According to r2SCAN+rVV10, the (001) surface of AlPS₄ in P222 (terminated by 2 S, with AlP and 2 S beneath, from the bulk band edges) has an ionization potential (IP) of 6.4 eV.
According to DFT-r2SCAN, the (001) surface of Ni3Bi2S2 in C2/m (ending in NiS2 over Bi) has a surface energy σ of 0.2 J/m2.
At the r2SCAN with HSE06 band edges level, Al on Hf's site in beta-HfMo2O8 in C2/c shows a number of unpaired electrons (q = +3) of 0.00, a number of unpaired electrons (q = +2) of 1, a number of unpaired electrons (q = +1) of 0.00 and a number of unpaired electrons (q = -1) of 0.00.
At the DFT-r2SCAN level, the (100) surface of Zr5Sb3 in Pnma (ending in Zr over Zr, 2 Sb, 2 Zr, Sb and 2 Zr) shows a surface energy σ of 1.5 J/m2.
According to r2SCAN+rVV10 with HSE06 band edges, a substitutional boron impurity at the silicon site in SiSe₂ in P2₁/c (Wyck. 4e, frac. coords 0.36 0.2 0.36, defect's lowest-energy growth limit) has a midgap formation energy of 0.33 eV.
According to DFT-r2SCAN, the (001) surface of α-Cu2P2O7 in C2/c (ending in Cu over 2 O, from the bulk band edges) has an EA of 5.5 eV.
At the DFT-r2SCAN level, the (01-11) surface of Mg₄Bi₂O₉ in P-3c1 (O-terminated, with Mg and O beneath) shows a surface energy σ of 1.6 J/m2.
At the RPA+ on HSE06's orbitals level, aluminum hopping between interstitial positions in CdTe (charge state +1) (remark: In earlier runs, with structures that HSE06 relaxed itself, its barrier was 0.68 eV, so r2SCAN's may not suit this or the later methods; this method missed its lab check) shows a ΔEm for three-dimensional migration of 0.42 eV.
According to r2SCAN with HSE06 band edges, the germanium vacancy in Ge₃Si₁₃ in P1 (1a (0.5, 0.82, 0.06), allowed μi giving the lowest defect ΔHf) (remark: further charges may be stable) has a midgap formation energy of 3.68 eV.
At the r2SCAN with HSE06 band edges level, a substitutional fluorine impurity at the selenium site in ScAgSe₂ in P-3m1 (growth conditions giving the lowest defect formation energy) shows a formation energy in the +1 charge state with the Fermi level at the valence band maximum of 0.74 eV, a formation energy in the 0 charge state with the Fermi level at the valence band maximum of 2.07 eV and a formation energy in the -1 charge state with the Fermi level at the valence band maximum of 3.04 eV.
At the DFT-r2SCAN level, a neutral Cu vacancy in lammerite (Cu3(AsO4)2) in P21/c (site 2a at 0 0 0, Cu-rich) shows a formation energy before relaxation of 4.55 eV.
According to DFT-HSE06, a substitutional tungsten impurity at the tantalum site in Ta₃LiO₈ in C2/c (Wyckoff position 8f (0.24, 0.09, 0.75)) has a (+/0) level relative to the valence band maximum of 3.94 eV, a (+/0) level's depth below the conduction band minimum of 1.00 eV, a (0/−) level relative to the valence band maximum of 4.30 eV, a (0/−) level's depth below the conduction band minimum of 0.64 eV, a (−/2−) level relative to the valence band maximum of 4.52 eV and a (−/2−) level's depth below the conduction band minimum of 0.42 eV.